Simulation summary

Task: estimate the DFT-r2SCAN result for AgPtCuAl5 (space group Cmcm).
Answer: formation energy -0.24 eV per atom

Q: What does PET-MAD-S 1.6 (machine-learned potential) give for TaNbSi (space group Fmmm)?
A: The formation energy is -0.62 eV per atom.